Formula & Space group & System & Theory & Remark & Result \\
\hline
Sr2NdSbO6 & P21/c & - & r2SCAN & - & distance to the next valence band 0.00 eV \\
tetragonal CaPd4Bi2 & No. 136 & - & r2SCAN & - & shear modulus 22.9 GPa; Young's modulus 63.5 GPa; Poisson ratio 0.39; density 10.1 g/cm³; hydrostatic bulk modulus 92.5 GPa; universal anisotropy index 2.0 \\
monoclinic Sr4PdAg & No. 15 & - & r2SCAN & elastically unstable & elastic constant (C46) 3.9 GPa \\
monoclinic HgCrIrO6 & No. 5 & - & r2SCAN & - & electrons per atom (filled shells, Hg 5d) 9.8; band centre from the Fermi level (filled shells, Hg 5d) -5.65 eV; electrons per atom (filled shells, Cr 3d) 4.0; band centre from the Fermi level (filled shells, Cr 3d) -3.18 eV; electrons per atom (filled shells, Ir 5d) 6.2; band centre from the Fermi level (filled shells, Ir 5d) -4.93 eV \\
monoclinic Pd8AlSb2 & No. 12 & Sb-121 Mossbauer data & r2SCAN & - & isomer shift against InSb (Sb) 1.49 mm/s; quadrupole coupling (Sb) -2.66 mm/s; field gradient Vzz (Sb) 6.07 ×10²¹ V/m²; field gradient's asymmetry (Sb) 0.17 \\
trigonal CsNaFe2I8 & No. 147 & - & r2SCAN+U+rVV10 & - & electron mass (in the ab plane) 9.8 m_e; electron mass (along c) 38 m_e \\
C2HAg2ClN2S2 & P21/c & - & r2SCAN+rVV10 & - & energy above hull 254 meV/atom; cohesive energy 4.11 eV/atom; density 3.73 g/cm³ \\
monoclinic ZnVO(SeO3)2 & No. 14 & - & r2SCAN+U & - & hole mass (normal to the bc plane) 4.1 m_e \\
monoclinic Sr4AsCl5 & No. 12 & - & r2SCAN+rVV10 & - & electron density of states mass 1.4 m_e; effective density of conduction states at 300 K 4.2e+19 per cm³; distance to the next conduction band 0.13 eV; hole mass 1.3 m_e; hole density of states mass 4.0 m_e; effective density of valence states at 300 K 2e+20 per cm³ \\
Zr4CS5 & C2/m & - & r2SCAN & - & nearest neighbours (Zr–C) 2.35 Å; nearest neighbours (Zr–S) 2.52 Å \\
orthorhombic Sc4GeCSb & No. 63 & - & r2SCAN & - & field gradient Vzz (Sb) -7.36 ×10²¹ V/m²; field gradient's asymmetry (Sb) 0.16; quadrupole coupling size (Sb) 96.7 MHz; highest NQR line (Sb) 28.9 MHz \\
cubic RbK3H4 & No. 221 & - & r2SCAN shifted to the HSE06 gap & - & onset of direct absorption at 10 per μm 4.46 eV; direct absorption at 589 nm 0.00 per μm; efficiency of an ideal solar cell 0.5 μm thick by direct absorption 0.0 % \\